Simulation summary

cubic Co in #225, pair of Ti atoms, each substituting for Co,, 108 atoms in the defect-free supercell by r2SCAN (remark: not checked against measurements; r2SCAN overstates cobalt's moment; only an order of magnitude, with no vibrational entropy) => log₁₀ K<sub>eq</sub> for the pairing reaction X + Y ⇌ XY at 100 °C (dilute limit, concentrations normalized per host atom) 2.0, log₁₀ K<sub>eq</sub> for the pairing reaction X + Y ⇌ XY at 400 °C (dilute limit, concentrations normalized per host atom) 1.5
hexagonal Ru in #194, Al on one Ru site paired with F displaced from the center of a second, vacant Ru site, 96 atoms in the defect-free supercell by PBEsol on rescaled r²SCAN geometries (remark: not checked against measurements; may include binding to the vacancy beside F; the interaction reaches far, so further shells and periodic images may matter; only an order of magnitude, with no vibrational entropy) => log₁₀ K<sub>eq</sub> for the pairing reaction X + Y ⇌ XY at 100 °C (dilute limit, concentrations normalized per host atom) 10.7, log₁₀ K<sub>eq</sub> for the pairing reaction X + Y ⇌ XY at 400 °C (dilute limit, concentrations normalized per host atom) 6.2
NiSi in Pnma, Pt-C pair (Pt on Ni's site and C off-centre on a vacant Ni site), MnP type structure, 96-site supercell by r2SCAN (remark: not checked against measurements; may include binding to the vacancy beside C; the interaction reaches far, so further shells and periodic images may matter; only an order of magnitude, with no vibrational entropy) => log₁₀ K<sub>eq</sub> for the pairing reaction X + Y ⇌ XY at 100 °C (dilute limit, concentrations normalized per host atom) 4.4, log₁₀ K<sub>eq</sub> for the pairing reaction X + Y ⇌ XY at 400 °C (dilute limit, concentrations normalized per host atom) 2.6
cubic Al1 Ni1 in #221, titanium–oxygen pair, where titanium replaces aluminum and oxygen is displaced from the center of a vacant nickel site,, CsCl-type structure, 108-site supercell by RPBE on rescaled r²SCAN geometries (remark: not checked against measurements; may include binding to the vacancy beside O; only an order of magnitude, with no vibrational entropy) => log₁₀ K<sub>eq</sub> for the pairing reaction X + Y ⇌ XY at 100 °C (dilute limit, concentrations normalized per host atom) 7.5, log₁₀ K<sub>eq</sub> for the pairing reaction X + Y ⇌ XY at 400 °C (dilute limit, concentrations normalized per host atom) 4.6
Al in Fm-3m, Cu-B pair (Cu on Al's site and interstitial B), 108-site supercell by RPBE on rescaled r²SCAN geometries (remark: not checked against measurements; may not be converged with the k-mesh; only an order of magnitude, with no vibrational entropy) => log₁₀ K<sub>eq</sub> for the pairing reaction X + Y ⇌ XY at 100 °C (dilute limit, concentrations normalized per host atom) 1.8